DFT results

[DFT (r2SCAN)] trigonal divanadium nitride (V2N) (P-31m), Be diffusing by the vacancy mechanism, replacing vanadium, with a vanadium-site vacancy as its partner (remark: a structure wasn't relaxed in its final electronic state): Bader charge of Be in the lowest-energy configuration = 1.58 e, magnetic moment of Be in the lowest-energy state = 0 Bohr magnetons, defect relaxation volume in the ground state = -6.2 Å3, d_min(Be-N) in the lowest-energy configuration = 1.82 Å
[DFT (r2SCAN)] zinc-blende InP (F-43m), Be on In's site next to O on P's site, charge +2, atom: Be with 1 O at 1.50 Å and 2 P at 2.14 Å, part of the defect: QTAIM atomic charge of Be in the ground state = 1.63 e